First-principles data

tetragonal LiAgGa2S4 (space group I-42m) | DFT-HSE06 | calculated min. direct gap: 2.579 eV
rhombohedral ordered In0.25Ga0.25Al0.5N (space group R3m) | DFT-HSE06 | calculated min. direct gap: 2.212 eV
monoclinic ordered Cd0.25Hg0.5Zn0.25S (space group Cm) | DFT-HSE06 | calculated min. direct gap: 1.315 eV
rhombohedral CdO (cadmium(II) oxide) (space group R3m) | DFT-HSE06 | calculated min. direct gap: 1.068 eV [experimental value: CdO (rock salt, Fm-3m): smallest direct gap 2.3 eV]
rhombohedral ordered In0.25Ga0.75P0.5As0.5 (space group R3m), shear strain of +2.25% between the [0001] and [1-100] directions | DD-r2SCANH | calculated min. direct gap: 1.054 eV
triclinic Nb2MoO8 (space group P1), (001) biaxial strain, ε = +0.8% | DFT-HSE06 | calculated min. direct gap: 3.872 eV
cubic strontium chloride, (111) biaxial strain, ε = -1.2% | evGW0@r2SCAN | calculated min. direct gap: 8.409 eV [experimental value: unstrained SrCl2 (Fm-3m): band gap 7.5 eV]
CaGeF6 (space group R-3) | DFT (LDA) | calculated min. direct gap: 6.337 eV